First-principles data

SiH4 adsorbed on Si(111), with one H on each top Si atom, coverage 0.87 per nm², intact by r²SCAN+rVV10 → closest nonbonded contact between adsorbate Si and surface H 2.97 angstrom, maximum adsorption-induced Si–H bond length change 0.002 angstrom
substitutional Br at the Sc site 2.6 Å below the Al/Sc-terminated Al$_{3}$Sc(111) surface, Br does not stay on-site when relaxed by rev-vdW-DF2 → height h of Br above the top atoms of the bare surface -1.49 angstrom, off-site relaxation distance of bromine 1.19 angstrom, closest bromine–aluminum contact distance 2.67 angstrom, q$_{Bader}$(Br) -0.96 e, largest shift in a host atom's position 0.84 angstrom